Bi6 O8 S1 (space group No. 148) / DD-RSH-CAM with spin-orbit coupling / calculated DD-RSH-CAM minimum direct gap minus fundamental gap 0.32 eV
magnesium aluminium oxide spinel (space group No. 227) / DD-RSH-CAM / calculated DD-RSH-CAM minimum direct gap minus fundamental gap 0.01 eV
mercury beryllium fluoride (HgBeF4) (space group No. 141) / DD-RSH-CAM with spin-orbit coupling / calculated DD-RSH-CAM minimum direct gap minus fundamental gap 0.03 eV
In2AlAs3 (space group Cc) / DD-RSH-CAM with spin-orbit coupling / calculated DD-RSH-CAM minimum direct gap minus fundamental gap 0.00 eV